Calculated properties

Cu2ZnSnS4 in I-42m, neutral V_Sn, 32-atom cell, from the pure elements by PET-OMat-S+D3(BJ) (machine-learned potential) → formation enthalpy 3.6 eV
WMoAl10 in P312, neutral Mo-on-Al antisite (site 5 of 5), 36-atom cell, from the pure elements by PBE → formation enthalpy 0.9 eV
LiZnPS4 in I-4, neutral Zn_P, 35-atom cell, from the pure elements by PBEsol → formation enthalpy 3.6 eV
hexagonal HgO, neutral Hg_i, 24-atom cell, O-rich by r2SCAN+D3(BJ) → formation enthalpy 3.8 eV
cubic In2O3, neutral V_In (site 2 of 2), 40-atom cell, O-rich by MACE-MPA-0 (machine-learned potential) → formation enthalpy 3.2 eV
Y2InN3 in Immm, neutral V_In, 30-atom cell, from the pure elements by PBE → formation enthalpy 4.5 eV
Sb4SeTe5 in P-1, neutral Se_Te (site 1 of 3), 30-atom cell, from the pure elements by r2SCAN+rVV10 (remark: doubtful: it includes the strain energy of another functional's geometry) → formation enthalpy -0.1 eV
CuAu-type CuInSe2, neutral V_Se, 32-atom cell, from the pure elements by PBE → formation enthalpy 1.9 eV
Rb2SnBr3Cl3 in Fmm2, neutral Cl_i, 36-atom cell, from the pure elements by PBE → formation enthalpy 1.5 eV
Ir3Te4Se4 in P-1, neutral Te-on-Ir antisite (site 1 of 3), 33-atom cell, from the pure elements by rev-vdW-DF2 (remark: doubtful: it includes the strain energy of another functional's geometry) → formation enthalpy 2.3 eV
MgSe2O5 in Pbcn, neutral Mg interstitial, 32-atom cell, from the pure elements by SCAN (remark: doubtful: it includes the strain energy of another functional's geometry) → formation enthalpy -1.8 eV
HfWO5 in Pmc21, neutral W_Hf, 28-atom cell, from the pure elements by r2SCAN (remark: doubtful: it includes the strain energy of another functional's geometry) → formation enthalpy 5.8 eV